{"compound": "reaction MoCl4(g) + 2/3 (CH3)2NNH2(g) → Mo(s) + 4/3 HCN(g) + 4 HCl(g)", "method": "r²SCAN+rVV10//rev-vdW-DF2", "remark": "this method missed its lab check, putting depositions too far uphill", "electronic reaction energy [eV]": 3.11, "reaction free energy with each gas at 1 bar (200 °C) [eV]": 0.28, "reaction free energy with each gas at 1 bar (300 °C) [eV]": -0.21, "reaction free energy with each gas at 1 bar (400 °C) [eV]": -0.71}
{"compound": "reaction Ir(EtCp)(cod)(g) + AlH(CH3)2(g) → IrAl(s) + 17/7 cyclo[C(CCH2)CHCHCHCH](g) + 47/7 H2(g)", "system": "cod: 1,5-cyclooctadiene", "method": "RPBE//rev-vdW-DF2", "remark": "this method missed its lab check, putting depositions too far uphill", "electronic reaction energy [eV]": 4.99, "reaction free energy with each gas at 1 bar (200 °C) [eV]": -0.93, "reaction free energy with each gas at 1 bar (300 °C) [eV]": -1.89, "reaction free energy with each gas at 1 bar (400 °C) [eV]": -2.86}
{"compound": "reaction RhH(PF3)4(g) + SiH3CH3(g) → RhSi(s) + 4 PF3(g) + 3/2 H2(g) + CH4(g)", "method": "r²SCAN+rVV10//rev-vdW-DF2", "remark": "this method missed its lab check, putting depositions too far uphill", "electronic reaction energy [eV]": 0.65, "reaction free energy with each gas at 1 bar (200 °C) [eV]": -2.58, "reaction free energy with each gas at 1 bar (300 °C) [eV]": -3.20, "reaction free energy with each gas at 1 bar (400 °C) [eV]": -3.81}
{"compound": "reaction Ni2Si(s) + SiH4(g) → 2 NiSi(s) + 2 H2(g)", "method": "rev-vdW-DF2", "remark": "not checked against measurements", "electronic reaction energy [eV]": -0.60, "reaction free energy with each gas at 1 bar (200 °C) [eV]": -1.09, "reaction free energy with each gas at 1 bar (300 °C) [eV]": -1.18, "reaction free energy with each gas at 1 bar (400 °C) [eV]": -1.27}